Simulation summary

Within DFT-PBEsol, PbCdSe$_2$ (P4/mmm) is found to have an average volume per atom of 23.1 Å3/atom.
NiPbBr$_6$ (R$\bar{3}$) was studied in DFT-PBEsol, where its lowest q = 0 optical phonon frequency ν$_{opt}$ (minus sign if imaginary) equals 40.35 cm⁻¹.
A 2D slab of WMoS$_3$Te (biaxially strained in plane by +1.6%) was studied in GLLB-SC, where its directional harmonic mean hole mass ⟨1/m$_h$*⟩⁻¹ equals 1.992 mₑ.
Within DFT-PBEsol, CuCdAlSe$_3$ (Cm) is found to have an average volume per atom of 23.4 Å3/atom.